* Sc<sub>2</sub>Au<sub>3</sub>Zn in P-3m1: r2SCAN interband part of Im ε(ω) at a photon energy of 0.5 eV 170, interband part of Im ε(ω) at a photon energy of 0.75 eV 56, interband part of Im ε(ω) at a photon energy of 1 eV 28, interband part of Im ε(ω) at a photon energy of 1.25 eV 17, interband part of Im ε(ω) at a photon energy of 1.5 eV 12, interband part of Im ε(ω) at a photon energy of 2 eV 8.6
* Sc3Mg2Cu3 in Immm: r2SCAN interband part of Im ε(ω) at a photon energy of 0.5 eV 63, interband part of Im ε(ω) at a photon energy of 0.75 eV 32, interband part of Im ε(ω) at a photon energy of 1 eV 22, interband part of Im ε(ω) at a photon energy of 1.25 eV 20, interband part of Im ε(ω) at a photon energy of 1.5 eV 18, interband part of Im ε(ω) at a photon energy of 2 eV 12
* Ag<sub>2</sub>AlS<sub>3</sub> in Imm2: r2SCAN interband part of Im ε(ω) at a photon energy of 3 eV 0.60, interband part of Im ε(ω) at a photon energy of 5 eV 5.1
* Ti<sub>2</sub>NiZn in P4mm: r2SCAN interband part of Im ε(ω) at a photon energy of 3 eV 19, interband part of Im ε(ω) at a photon energy of 5 eV 8.6
* Ti<sub>2</sub>Ru<sub>3</sub>Sn in P4/mmm: r2SCAN interband part of Im ε(ω) at a photon energy of 0.5 eV 13, interband part of Im ε(ω) at a photon energy of 0.75 eV 13, interband part of Im ε(ω) at a photon energy of 1 eV 19, interband part of Im ε(ω) at a photon energy of 1.25 eV 22, interband part of Im ε(ω) at a photon energy of 1.5 eV 27, interband part of Im ε(ω) at a photon energy of 2 eV 28
* Ba<sub>2</sub>Ag<sub>4</sub>Zn<sub>3</sub>Ga in P-4m2: r2SCAN interband part of Im ε(ω) at a photon energy of 0.5 eV 93, interband part of Im ε(ω) at a photon energy of 0.75 eV 55, interband part of Im ε(ω) at a photon energy of 1 eV 40, interband part of Im ε(ω) at a photon energy of 1.25 eV 32, interband part of Im ε(ω) at a photon energy of 1.5 eV 28, interband part of Im ε(ω) at a photon energy of 2 eV 18
* NiPd4Cu5 in P4/mmm: r2SCAN interband part of Im ε(ω) at a photon energy of 3 eV 10, interband part of Im ε(ω) at a photon energy of 5 eV 5.7
* Mg<sub>3</sub>Ni<sub>2</sub>Cu in Cmmm: r2SCAN interband part of Im ε(ω) at a photon energy of 3 eV 11, interband part of Im ε(ω) at a photon energy of 5 eV 4.1